First-principles data

According to r2SCAN+rVV10, the (001) surface of WGe2 (space group I4/mmm) (8.2 Å film) has a work function of 4.71 eV.
At the DFT (PBEsol) level, the (100) surface of RuNiSi2 (space group Pmn21) (4.5 Å film) shows a work function of 4.78 eV.